Calculated properties

crystal; method; remark; energy change on moving the impurity to this site from an equivalent site 5.7 Å below the surface [eV]
substitutional Ta at a top-layer Al site of the Al-terminated NiAl(100) surface; RPBE on rescaled rev-vdW-DF2 geometries; the same calculation in rev-vdW-DF2 missed its lab check on pure metals; 0.08